Computed values

We ran DFT-r2SCAN on an In atom (bonded to 5 O; to 6 O without the defect; 3.93 Å from the defect) at an O vacancy holding one H (charge -1; as H on metal; the missing O was bonded to 2 Ga and 1 Zn; nearest metals Zn at 1.6 Å, Ga at 1.8 Å, Ga at 1.9 Å, Zn at 3.2 Å and In at 3.3 Å) in amorphous InGaZnO4 (remark: such values missed their lab check, which had only other elements; a learned potential made the glass; it may ionize in a larger cell; metals trap two of the electrons, and in HSE06 such forms are almost never as stable as charge +1) and found that its quadrupole coupling C_Q of ¹¹⁵In is 226 MHz and its field-gradient asymmetry η is 0.70.